Task: estimate the r²SCAN+U with the gap of HSE06, with independent particles result for Sr₂MnSbO₆ in I4/m.
Answer: imaginary part of the film's refractive index at 365 nm 0.41 and index of refraction of the film at 365 nm 1.98

Task: estimate the r2SCAN result for La4OsSi in C2/c.
Answer: enthalpy of formation -0.4 eV per atom

Q: What does r2SCAN give for chalcopyrite CuAlS₂?
A: The a-axis lattice thermal conductivity at 300 K (r2SCAN, phonon BTE) is 7.02 W/mK, the κph(300 K) parallel to b from the Peierls–Boltzmann equation at the r²SCAN level is 7.02 W/mK, the κph ∥ c (300 K, BTE, r2SCAN) is 6.85 W/mK, the Λ at κ_cum/κL = 0.5 (r2SCAN phonon BTE, 300 K) is 310.9 nm, the mean κ_lat at 300 K with no phonon–isotope scattering (r2SCAN phonon BTE) is 6.99 W/mK and the four-phonon scattering rate of heat-carrying phonons normalized to their total rate at 300 K (Boltzmann equation, r2SCAN functional) is 15.1 %.

Task: estimate the r2SCAN result for RbAg₂Sc₃Te₆ in C2/m.
Answer: V/N 32 Å³/atom